crystal  case  functional  Wiberg bond order between the central Ge and the leaving O  q_IAO(central Ge) [e]  IAO charge on the leaving O [e]
intermediate 2 for H3O⁺-promoted hydrolysis of the Ge–O bond of Ge(OH)3–OGe(OH)3, a cluster model of GeO2, in water  1 further explicit water, etchant at 1 mol/L, associative path; at this point: adduct  ωB97M-V/SMD//B3LYP-D4  0.46  1.77  -0.79